- Ag2AsOF5 [Imm2]: DFT (PBEsol) onset of the high-absorption region (α ≥ 10/μm) 5.019 eV, spectral reflectance at 589 nm 7.019 %, n(589 nm) 1.716, imaginary part of the refractive index at 589 nm 0.072, n(193 nm) 1.851, imaginary part of the refractive index at 193 nm 0.462
- SeSnTeTl2 [No. 11]: r²SCAN50 (remark: doubtful) onset of the high-absorption region (α ≥ 10/μm) 2.878 eV
- PF3 (phosphorus trifluoride) [No. 40]: HLE17 onset of the high-absorption region (α ≥ 10/μm) 7.061 eV, spectral reflectance at 589 nm 2.386 %, n(589 nm) 1.365, imaginary part of the refractive index at 589 nm 0.000, n(193 nm) 1.626, imaginary part of the refractive index at 193 nm 0.000
- C6H12N2S4 [No. 2]: r²SCAN+rVV10 onset of the high-absorption region (α ≥ 10/μm) 1.507 eV, spectral reflectance at 589 nm 15.38 %, n(589 nm) 2.024, imaginary part of the refractive index at 589 nm 0.650, n(193 nm) 1.844, imaginary part of the refractive index at 193 nm 0.628
- gamma-silicon nitride, +3% biaxial strain in the (111) plane: revTPSS onset of the high-absorption region (α ≥ 10/μm) 5.368 eV, spectral reflectance at 589 nm 16.89 %, n(589 nm) 2.395, imaginary part of the refractive index at 589 nm 0.000, n(193 nm) 3.178, imaginary part of the refractive index at 193 nm 0.537; vs expt.: unstrained Si3N4 (amorphous): refractive index 1.99 (293 K)
- CuAu-type In0.5Ga0.5As: evGW@r²SCAN onset of the high-absorption region (α ≥ 10/μm) 2.197 eV, spectral reflectance at 589 nm 34.78 %, n(589 nm) 3.834, imaginary part of the refractive index at 589 nm 0.388, n(193 nm) 1.812, imaginary part of the refractive index at 193 nm 2.735
- F14In2LuSc3 [No. 44]: r2SCAN meta-GGA onset of the high-absorption region (α ≥ 10/μm) 4.748 eV, spectral reflectance at 589 nm 7.046 %, n(589 nm) 1.723, imaginary part of the refractive index at 589 nm 0.000, n(193 nm) 1.282, imaginary part of the refractive index at 193 nm 0.772
- MoO3 (molybdenum trioxide) [No. 113]: DFT (PBEsol) onset of the high-absorption region (α ≥ 10/μm) 2.445 eV, spectral reflectance at 589 nm 26.13 %, n(589 nm) 3.091, imaginary part of the refractive index at 589 nm 0.037, n(193 nm) 1.858, imaginary part of the refractive index at 193 nm 1.320; vs expt.: MoO3 (Pnma): refractive index 2.3